crystal & symmetry & case & functional & DOS within ~0.4 eV of EF [states/eV per atom] \\
\hline
Zn2Cu2Mg3P4 & P-3m1 & gold-on-zinc substitution (Au_Zn), 1 in 8 & DFT (r2SCAN) & 0.081 \\